## Si0.5Ge0.5(100)-(2×1), with one H on each dimer atom, etch step (*Ge)(*Si)SiH2 + H(g) → (*Ge)SiH3 + *Si• (H• breaking the Si-Si back bond; once the site has reacted with 1 H2), at a site with one Si that starts bonded to H at 1.49, H at 1.49, Si at 2.35 and Ge at 2.39 Å, whose 2.35 Å bond breaks, 1.22 nm² cell
HSE06-D3(BJ)//r²SCAN+rVV10 results
remark: its k-points omit Γ, so the gap may be too wide; one random arrangement of the alloy
computed E_g of the thin slab before reaction, surface states included: 2.14 eV
E_HOMO − E_vac of the slab before reaction: -5.26 eV
slab LUMO energy vs. vacuum before the reaction step: -3.12 eV
computed electronic gap of the thin slab model with surface-bound products, counting surface states: 1.17 eV

## the gas-phase dissociative electron attachment e⁻ + SiOCl2 → SiCl2 + O⁻
B2GP-PLYP-D3(BJ)//ωB97X-D3(BJ) results
remark: not checked against measurements
reaction threshold energy from thermochemistry at 0 K: 4.09 eV

## Pd–W pair (neutral atoms, isolated), b = 0 trajectory on the lowest electronic state found, as a function of relative translational energy
scalar-relativistic PBE0 results
remark: not checked against measurements; lacks spin-orbit coupling, which matters here
closest-approach distance at 1 eV: 1.885 Å
closest-approach distance at 3 eV: 1.792 Å
closest-approach distance at 10 eV: 1.623 Å
closest-approach distance at 30 eV: 1.418 Å
closest-approach distance at 100 eV: 1.175 Å

## hydroxyl-terminated alpha-Al2O3 (0001) (15.3 bridging OH per nm²) at a HCl coverage of 4.4 per nm², removal of one surface atom as AlCl3(g), surface unit cell of 1.37 nm²
rev-vdW-DF2//r²SCAN+rVV10 results
remark: not checked against measurements; an upper bound
removal energy at the easiest site found, with any ligands taken from the surface: 3.49 eV

## SiH4 on clean α-MoO3(010), coverage 0.77 per nm², reacted: split into SiH2 (on O) and H2 (unbound), 2 Si-H bonds opened and 1 H-H bond formed
rev-vdW-DF2//r²SCAN+rVV10 results
remark: not checked against measurements; electrons probably enter the slab's conduction band, so it's sensitive to the cell and method; other products may be lower
energy of reactive adsorption from the gas phase, negative for exothermic adsorption: -2.02 eV

## amorphous 2:1:1 indium-gallium-zinc oxide, O atom (bonded to 1 In and 2 Ga; 2.84 Å from the defect) at interstitial H (charge -1; as a hydroxyl; nearest metals Ga at 2.4 Å, In at 2.7 Å, In at 2.7 Å, In at 2.8 Å and In at 2.8 Å)
r2SCAN results
remark: such values missed their lab check; a learned potential made the glass; metals trap two of the electrons, and in HSE06 such forms are almost never as stable as charge +1
¹⁷O quadrupolar coupling constant C_Q: 3.45 MHz
quadrupole asymmetry parameter η: 0.52

## In substituting for Al near the a-Al2O3/a-InGaZnO4 interface, 0.2 Å from interface 1 in a-InGaZnO4, coordinated by 5 O
r2SCAN results
remark: one site in one model; the same calculation in HSE06 missed its lab check
ε(+2/0) − E_VBM, a-InGaZnO4: 0.28 eV

## gas-phase dissociative electron attachment e⁻ + PdH(acac) → Pd(acac) + H⁻, acac: acetylacetonato
PBE0-D3(BJ)//ωB97X-D3(BJ) results
remark: not checked against measurements
reaction threshold energy from thermochemistry at 0 K: 1.57 eV

## clean TiN (100) facet, reaction MoOF4 → MoOF4* (between the inhibitors) at a full inhibitor layer of butanethiol (bound by BuSH → C4H9S* + ½ H2; 5.6 per nm²), less one molecule per cell,, 1.78 nm² surface unit cell
r²SCAN+rVV10 results
remark: not checked against measurements; the reference layer relaxed to a lower form; the top may be a constrained point on the way into the layer
E_TS relative to the separated reactants: -0.50 eV

## Si4O5N2 on (001) silicon, Si dangling bond (backed by three Si, a centre of the Pb family) near the interface, 0.9 Å into the Si from interface 1, total charge 0, reaction: Si• + HF → Si-F + H
RPBE results
remark: one path at one site in one model; a route with other bond changes is lower; the released atom ends up bonded, not free; not checked against measurements
ΔE_TS vs. DB⁰ + HF(g): 1.54 eV

## Al(CH3)-covered Pt(111), 1.29 nm² surface supercell
r²SCAN+rVV10//rev-vdW-DF2 results
remark: not checked against measurements
average formation energy per adsorbate at a coverage of 0.8 nm⁻², relative to bulk Al and gas-phase CH4 and H2: -2.13 eV
average formation energy per adsorbate at a coverage of 3.1 nm⁻², relative to bulk Al and gas-phase CH4 and H2: -2.08 eV
average formation energy per adsorbate at a coverage of 4.7 nm⁻², relative to bulk Al and gas-phase CH4 and H2: -2.05 eV
average formation energy per adsorbate at a coverage of 6.2 nm⁻², relative to bulk Al and gas-phase CH4 and H2: -2.00 eV
average formation energy per adsorbate at a coverage of 7.8 nm⁻², relative to bulk Al and gas-phase CH4 and H2: -1.87 eV
average formation energy per adsorbate at a coverage of 8.6 nm⁻², relative to bulk Al and gas-phase CH4 and H2: -1.78 eV

## amorphous 1:1:4 indium-gallium-zinc oxide, Ga atom (bonded to 5 O; 3.61 Å from the defect) at interstitial H (charge -1; as H on metal; nearest metals Zn at 1.7 Å, In at 1.8 Å, Zn at 2.6 Å, Ga at 3.2 Å and Zn at 3.2 Å)
HSE06 on r²SCAN geometries results
remark: such values missed their lab check; a learned potential made the glass; usually not the lowest form at this charge
⁷¹Ga C_Q: 25.9 MHz

## oxidation by aqueous H2O2 of the Si–Si bond in silicon modeled as a Si(SiH3)2(OH)–SiH3 cluster, 2 more waters included explicitly, 1 mol dm⁻³ etchant, oxidation proceeds stepwise
ωB97M-V/C-PCM//B3LYP-D4 results
remark: this method missed its lab check; the change with temperature is unreliable
common logarithm of the transition-state theory (TST) rate per bond per second in 1 molar etchant at 80 °C: -5.5

## bare (0001) face of cobalt, MoCl5 adsorbed on a full inhibitor layer of acetic acid (bound by AcOH → C2H3O2* + ½ H2; 6.8 per nm²), less one molecule per cell,, cell footprint 1.47 nm², gas pressure set to 10 Pa
transition-state theory on optB88-vdW//r²SCAN+rVV10 results
remark: not checked against measurements; it binds more strongly between the inhibitors; the adsorbed precursor is ionized, so this holds only at about one per cell; with estimated vibrations
log10(equilibrium coverage) of the molecularly adsorbed species at 400 °C, as a fraction of sites and with reactions neglected: -1.0

## bare W(110) surface relative to amorphous SiO2 with 4.1 OH nm⁻², initial uptake of HfI4 after the inhibitor acetylacetone (enol) (100 Pa; a full layer wherever it stays), under 10 Pa of precursor
transition-state theory on r²SCAN+rVV10 (no better than guessing on published processes) results
remark: this method missed its lab check on sticking probabilities; first steps on ideal surfaces, not a film's selectivity; one patch of a glass that a learned potential made; the limits are for a further step that takes 1 s or no time; the reference surface relaxed to a lower form; the slab has a lower form; this approach missed its lab check on selectivity
lower bound on log10(r_uptake on W(110) / r_uptake on SiO2) at 250 °C: -16.7
lower bound on log10(r_uptake on W(110) / r_uptake on SiO2) at 350 °C: -16.8
upper bound for the uptake rate on W(110) relative to that on SiO2, as log10, at 250 °C: -15.5
upper bound for the uptake rate on W(110) relative to that on SiO2, as log10, at 350 °C: -13.9

## amorphous indium gallium oxide with an atomic In:Ga ratio of 1:1, O atom (bonded to 3 In and 1 Ga at 1.92 to 2.28 Å), defect-free quenched configuration #1
r2SCAN results
remark: such values missed their lab check; a learned potential made the glass
¹⁷O quadrupolar coupling constant C_Q: 4.00 MHz
quadrupole asymmetry parameter η: 0.75

## amorphous InGaZnO4 of low density (4.75 g/cm³), O atom (bonded to 2 In and 1 Ga; 3.16 Å from the defect) at an O vacancy holding two H (charge +2; as one H on metal and a hydroxyl; the missing O was bonded to 1 In, 1 Ga and 1 Zn; nearest metals Ga at 1.8 Å, In at 2.1 Å, Zn at 2.6 Å, Ga at 3.1 Å and Zn at 3.8 Å)
HSE06 on r²SCAN geometries results
remark: such values missed their lab check; a learned potential made the glass; the sign means little, as η is near 1
¹⁷O quadrupolar coupling constant C_Q: -4.67 MHz

## gaseous ZrEt, name: ethylzirconium
ωB97M-V//ωB97X-D3(BJ) results
remark: a ground state's spin is unsure
Zr 5s character of the orbital vacated on vertical ionization: 81 %
Zr 4d character of the orbital vacated on vertical ionization: 15 %
hole-orbital RMS radius (vertical ionisation): 2.1 Å

## aqueous-phase ligand exchange between [Zr(C3H2O4)(OH)2(H2O)3] and C3H4O4 yielding [Zr(C3H2O4)2(H2O)4] + H2O, ligand, in any protonation state: malonate
ωB97M-V/SMD//B3LYP-D4 with no outer waters results
remark: not checked against measurements, and ωB97M-V/SMD's mean absolute error on binding constants is 8.1 log units
decimal logarithm of the equilibrium constant K at 25 °C: 5.3
standard free energy of reaction (ΔG°_r, 25 °C): -30.3 kJ/mol

## complex of Rh(CH3)Cl2 with Al(CH3)2Cl formed when RhCl3 and Al(CH3)3 exchange ligands in the gas phase, spin multiplicity 1
PBE0-D3(BJ)//ωB97X-D3(BJ) results
remark: not checked against measurements; a ground state's spin is unsure
enthalpy minus the summed enthalpies of the isolated reactants, all at 298 K: -352.8 kJ/mol

## tetragonal (P42/nmc) Hf0.5Zr0.5O2 with Er on 6.25% of the cation sites and compensating vacancies on 1.56% of the O sites, clamped to the polar phase's (111) plane at -2% biaxial strain, in its own lowest orientation, one quasi-random Hf15Zr15Er2O63 cell
r²SCAN+rVV10 results
remark: the tetragonal cell is distorted, and is tetragonal only on average
Bader charge of Er (average): 2.23 e
Bader charge of Hf (average): 2.73 e
Bader charge of Zr (average): 2.69 e
Bader charge of O (average): -1.36 e

## Si(110) with a monolayer of H (one on each outermost Si atom), etch step (*Si)(*SiH)2SiH + HF(g) → (*Si)(*SiH)2SiF + H2(g) (HF replacing H), 1.25 nm² supercell
r²SCAN+rVV10 results
remark: its k-points omit Γ, so the gap may be too wide
computed E_g of the thin slab before reaction, surface states included: 2.07 eV
computed E_g of the thin slab at the TS, surface states included: 2.05 eV
computed band gap E_g of the thin slab after reaction (surface states included, any gas-phase product removed): 2.08 eV

## single gallium atom adsorbed on a suspended GaS monolayer
rev-vdW-DF2 results
stable charge state at midgap Fermi level: 1 e

## SrPtIn4 in Cmcm, r2SCAN structure, axes a < c < b
HSE06 results
mean Fermi velocity v_F: 9.52 ×10⁵ m/s

## bare (110) face of tungsten, reaction HfCl4 → HfCl3* + Cl* at a full inhibitor layer of 1,3-dimethylimidazol-2-ylidene (bound by IMe → C5H7N2* + ½ H2; 3.4 per nm²), 1.48 nm² surface unit cell
r²SCAN+rVV10 results
remark: not checked against measurements; the inhibitors move aside, over an unknown barrier
final-state energy with products adsorbed, relative to reactants at infinite separation: -0.59 eV

## isolated slab with 8 metal-atom layers built from bulk ferroelectric Pca21 ZrO2 in the (110) orientation, polar axis: c, in-plane lattice: relaxed, reference area: as cut, adsorbates: none
r²SCAN on r²SCAN+rVV10 geometries results
remark: not checked against measurements
surface energy (mean of both faces): 1.63 J/m2
energy measured from that of the bulk P21/c monoclinic structure: 523.7 meV per cation
energy of the parent bulk crystal relative to the bulk monoclinic (P21/c) phase: 50.0 meV per cation
abs. face-to-face vacuum-level offset: 0.00 eV

## WSi2 in I4/mmm, C11b structure, in uniaxial strain normal to (100), lateral lattice held
r2SCAN results
true stress in tension at 1.2% strain: 5.29 GPa
true stress in tension at 3% strain: 12.5 GPa
true stress in tension at 6% strain: 22.7 GPa
true stress in tension at 9% strain: 31.0 GPa
true stress in tension at 12% strain: 37.7 GPa
true stress in tension at 15% strain: 42.9 GPa

## boron nitride (BN) in F-43m, CTB on (111), rotation twin, 2% biaxial tensile strain in the plane
PBEsol on r²SCAN geometries results
remark: not checked against measurements
fault energy per unit area: 105 mJ/m²

## rutile TiO2 in P42/mnm, Cu on Ti's site, charge -1, spin 1, about D2h symmetry, nucleus: Cu with 6 O at 1.99 Å, part of the defect and with the most spin
r²SCAN on HSE06 geometries results
remark: transition-metal guests' couplings missed their lab check; the orbital term is left out, and may be large
⁶³Cu anisotropic hyperfine constant b (A∥ = a + 2b): -13.1 MHz

## the gas-phase dissociative electron attachment e⁻ + SeO3 → SeO2 + O⁻
B2GP-PLYP-D3(BJ)//ωB97X-D3(BJ) results
remark: not checked against measurements
reaction threshold energy from thermochemistry at 0 K: 0.55 eV

## Al2Lu in Fd-3m, V_Al
RPBE results
remark: the same calculation in r2SCAN missed its lab check on diffusion in compounds
migration barrier E_m: 0.70 eV
Q (formation plus migration), stoichiometric crystal at 300 °C: 2.16 eV

## sellaite (magnesium fluoride), Si_F
r2SCAN results
d_min(Si–Mg), q = -1: 2.35 Å
Δr(Si) from the lattice site, q = -1: 0.68 Å
d_min(Si–Mg), q = -2: 2.39 Å
Δr(Si) from the lattice site, q = -2: 1.25 Å
d_min(Si–Mg), q = -3: 2.39 Å
Δr(Si) from the lattice site, q = -3: 1.35 Å